Computed values

Zr3TiN4 (R-3m), interstitial He / DFT-PBEsol / binding energy Eb of one inserted He atom: -4.01 eV / ΔV_rel(He_i): 6.5 Å³ / change in total magnetic moment of the cell on adding one He atom: 0.00 Bohr magnetons
tetragonal V8Ga (I4/mmm), He interstitial / DFT-r2SCAN / binding energy Eb of one inserted He atom: -3.28 eV / ΔV_rel(He_i): 6.0 Å³ / change in total magnetic moment of the cell on adding one He atom: 0.00 Bohr magnetons
monoclinic Zr5N2 (C2/c), He interstitial / DFT-r2SCAN / binding energy Eb of one inserted He atom: -2.38 eV / ΔV_rel(He_i): 4.7 Å³ / change in total magnetic moment of the cell on adding one He atom: 0.00 Bohr magnetons
Zr5Al3N (P63/mcm), interstitial He / DFT-r2SCAN (remark: in a cell of 18 atoms) / binding energy Eb of one inserted He atom: -2.51 eV / ΔV_rel(He_i): 6.2 Å³
hexagonal Th2Ru12As7 (P-6), He interstitial / DFT-r2SCAN (remark: in a cell of 42 atoms) / binding energy Eb of one inserted He atom: -2.95 eV / ΔV_rel(He_i): 5.7 Å³
Ti4MoC4 (I4/m), interstitial He / DFT-r2SCAN / binding energy Eb of one inserted He atom: -2.48 eV / ΔV_rel(He_i): 3.8 Å³ / change in total magnetic moment of the cell on adding one He atom: 0.00 Bohr magnetons
Ti4Ge3Si (P21/m), interstitial He / DFT-r2SCAN / binding energy Eb of one inserted He atom: -3.56 eV / ΔV_rel(He_i): 8.1 Å³ / change in total magnetic moment of the cell on adding one He atom: 0.00 Bohr magnetons
NbAsTe (Immm), interstitial He / DFT-r2SCAN / binding energy Eb of one inserted He atom: -1.44 eV / ΔV_rel(He_i): 10.3 Å³ / change in total magnetic moment of the cell on adding one He atom: 0.00 Bohr magnetons